First-principles data

## LaIr2Si2 (P4/nmm, no. 129), +1% uniaxial strain along [001]
DFT (PBEsol) results
mean transverse strain: -0.324 %

## NbWTe4 (P-6m2, no. 187), +0.5% uniaxial strain along [1-100]
rev-vdW-DF2 results
mean transverse strain: -0.132 %

## 51R-silicon carbide, +0.75% uniaxial strain along [0001]
r2SCAN meta-GGA results
mean transverse strain: -0.058 %

## Ca3Zn6As3BiP2 (P31m, no. 157), -1.6% uniaxial strain along [11-20]
DFT (PBE) results
mean transverse strain: 0.388 %

## TaNb4VN6 (P-6, no. 174), -1% uniaxial strain along [1-100]
r2SCAN meta-GGA results
mean transverse strain: 0.259 %

## Sr3Nb2TiO9 (P-3m1, no. 164), +0.75% uniaxial strain along [0001]
DFT (PBEsol) results
mean transverse strain: -0.234 %

## ordered Hf0.5Ti0.5O2 (I-4m2, no. 119), -1% uniaxial strain along [001]
DFT (PBEsol) results
mean transverse strain: 0.302 %

## NbWAl10 (R-3, no. 148), +2% uniaxial strain along [0001]
r2SCAN meta-GGA results
mean transverse strain: -0.462 %

## ordered GaAs0.5Sb0.5 (R3m, no. 160), +1.5% uniaxial strain along [0001]
r2SCAN meta-GGA results
mean transverse strain: -0.271 %

## NbGeSb (P4/nmm, no. 129), +3% uniaxial strain along [110]
DFT (PBEsol) results
mean transverse strain: -0.463 %

## W2Mo2Se3Te5 (P3m1), -2% uniaxial strain along [0001]
rev-vdW-DF2 results
mean transverse strain: 0.163 %

## anatase-type tin dioxide (I4_1/amd, no. 141), +2% uniaxial strain along [001]
DFT-LDA results
mean transverse strain: -0.614 %

## ScNbN2I2 (P-6m2, no. 187), -1% uniaxial strain along [0001]
PBE+D3(BJ) results
mean transverse strain: 0.134 %

## alpha-Si3N4 (P31c), +2.4% uniaxial strain along [11-20]
DFT (PBE) results
mean transverse strain: -0.575 %

## GeScBiTe4 (I-4m2), +1% uniaxial strain along [001]
r2SCAN meta-GGA results
mean transverse strain: -0.075 %

## copper indium oxide (P3m1, no. 156), +3% uniaxial strain along [0001]
DFT (PBEsol) results
mean transverse strain: -0.756 %